First-principles data

- N diffusion into the Co/Si-terminated CoSi(100) surface, the most weakly bound atom of an adsorbed layer of 5.1 N atoms/nm² (4 per cell), with the others left on the surface, from its most stable site up to 2.15 Å deep to that 2.15 to 4.3 Å deep: BEEF-vdW on rescaled rev-vdW-DF2 geometries (remark: not checked against measurements; magnetic, but relaxed without spin; the saddle leads to a state with another adatom moved) Ea (overall, without ZPE) 2.48 eV